Simulation summary

When a neutral Y vacancy (site 2 of 3) in Y6ScAlN8 [R-3m] (48-atom cell) is calculated with PBEsol (remark: doubtful: the moment doesn't fit the electron count, so bands are partly filled on this k-mesh), the calculated largest energy gap near the Fermi level is 0.422 eV and the calculated energy gap between occupied and unoccupied states is 0.000 eV.

When silver incorporated on the nickel sublattice in Ti2Pt2NiCuAl2 [P-4m2, No. 115] (site fraction 1/4) is calculated with r2SCAN+rVV10, the density of electronic states g(E) within roughly 0.4 eV on either side of the Fermi level is 0.533 states/eV per atom.

We ran TM on CoNi4(110) surface [I4/m, No. 87] (film thickness 11.6 Å) and found that its electron work function is 4.5 eV.

We ran r2SCAN on indium incorporated on the aluminum sublattice (next to 10 Al and 3 Co) in Co2Al5 [P63/mmc, No. 194] (site fraction 1/20) and found that its unit-cell edge length a is 7.682 Å, its lattice constant c is 7.532 Å, its average bond length at the dopant site (13 nearest neighbors) is 2.862 Å and its volume change per atom is 1.710 %.

We ran HSE06 on a film, in (101) orientation, of Ta3WMn2 (approximately 12 Å thick, {310} in cubic notation) and found that its calculated band gap is 0.0 eV.

When RhPt4Al5(110) surface [P4/m, No. 83] (film thickness 19.1 Å) is calculated with MACE-MPA-0 (machine-learned potential), the surface energy γ is 1.6 J m⁻².

When Mg3Y3LuCo2 [Pm, No. 6] is calculated with OFR2, the density of electronic states g(E) within roughly 0.4 eV on either side of the Fermi level is 0.894 states/eV per atom.

When K2Na2HgAs2 [R-3m, No. 166] is calculated with PBEsol, the V/N is 33 Å³/atom.

When Zr4Co(010) surface [Ibam, No. 72] (film thickness 12.6 Å) is calculated with LDA (remark: doubtful: it includes the strain energy of another functional's geometry), the surface energy γ is 1.8 J m⁻².

When Ca4Zn3In [Fmmm, No. 69] is calculated with WC, the calculated band gap is 0.0 eV.

When Sc5ZrIn4 [P4/mmm, No. 123] is calculated with r2SCAN, the density of electronic states g(E) within roughly 0.2 eV on either side of the Fermi level is 0.765 states/eV per atom.

We ran PBEsol on magnesium incorporated on the zinc sublattice (next to 7 Cu, 1 Pt and 6 Zn) in PtCu2Zn3 [P-3m1, No. 164] (site fraction 1/18) (remark: doubtful) and found that its density of electronic states g(E) within roughly 0.4 eV on either side of the Fermi level is 0.289 states/eV per atom.

When Bi substituting for Pd (9-fold site) in Pd3S [Cmcm] (1 in 24) is calculated with WC, the density of electronic states g(E) within roughly 0.4 eV on either side of the Fermi level is 0.550 states/eV per atom.

We ran HSE12 on Y2Zr2O7(010) surface [C2/m, No. 12] (film thickness 14.1 Å) and found that its electron affinity χ is 1.5 eV.

When TiRhCu(110) surface [I4mm, No. 107] (film thickness 6.7 Å) is calculated with HSE03 (remark: doubtful: it includes the strain energy of another functional's geometry), the surface energy γ is 1.9 J m⁻².

When ScNi5Ga7 [C2, No. 5] is calculated with LDA (remark: doubtful: the average over energy may be far from the value at the Fermi level itself, and can even change the other way), the density of electronic states g(E) within roughly 0.4 eV on either side of the Fermi level is 0.522 states/eV per atom.